Simulation summary

| Crystal | Case | Theory | Remark | F-In ICOHP (avg.), added F attached to 2 In [eV] | avg. F-In bond order from ICOBI, added F on 2 In |
|---|---|---|---|---|---|
| hydroxylated bixbyite In2O3(111), with 3.4 bridging OH per nm², after replacing 1.1 OH per nm² by F | 1.78 nm² cell | r²SCAN+rVV10 | from a provisional projection | -2.85 | 0.30 |